Simulation summary

orthorhombic Rh₂O₃ (space group Pbcn, orthorhombic) | r2SCAN meta-GGA | stiffness coefficient c11: 427 GPa | stiffness coefficient c12: 160 GPa | stiffness coefficient c13: 152 GPa | stiffness coefficient c22: 424 GPa | stiffness coefficient c23: 230 GPa | stiffness coefficient c33: 439 GPa